At the DFT (PBEsol) level, PdNiSi2 (P21) (-2.25% uniaxial strain along [001], other dimensions held) shows a density of states N(E) averaged over approximately EF ± 0.2 eV of 0.304 states/eV per atom and an elastic strain energy of 4.316 meV per atom.